DFT results

1. SiO2 (P212121), Be substituting for Si (site 2 of 2), 6.25% Be: DD-r²SCANH theoretical max. energy gap near EF 4.612 eV, theoretical energy separation between the highest filled and lowest empty states 4.005 eV, total spin moment per cell 2 μB, maximum site-projected spin moment 0.441 μB; vs measured: undoped SiO2 (phase not stated): band gap = 9.0 eV (indirect)